ωB97M-V//PBE0-D3(BJ) run on gas-phase reaction AlCl2(OSiMe3) → AlCl2 + OSiMe3 (remark: not checked against measurements) finished: enthalpy of bond dissociation at 298 K = 556.3 kJ mol⁻¹, reaction Gibbs energy, Δ_rG, at T = 298 K and p = 1 bar = 504 kJ mol⁻¹, reaction Gibbs energy, Δ_rG, at T = 500 K and p = 1 bar = 465 kJ mol⁻¹, reaction Gibbs energy, Δ_rG, at T = 700 K and p = 1 bar = 427 kJ mol⁻¹
ωB97M(2)//PBE0-D3(BJ) run on the gas-phase reaction AlEt → Al + Et (remark: not checked against measurements) finished: enthalpy of bond dissociation at 298 K = 276.8 kJ mol⁻¹
CCSD(T)//PBE0-D3(BJ) run on the gas-phase reaction SnCl(NH2)3 → SnCl(NH2)2 + NH2 (remark: not checked against measurements) finished: enthalpy of bond dissociation at 298 K = 307.8 kJ mol⁻¹
PBE0-D3(BJ) run on gas-phase reaction Cr(hfac)3 → Cr(hfac)2 + hfac, hfac: hexafluoroacetylacetonato (remark: not checked against measurements) finished: enthalpy of bond dissociation at 298 K = 323.1 kJ mol⁻¹, entropy of reaction at 298 K and 1 bar = 239 J/(mol K)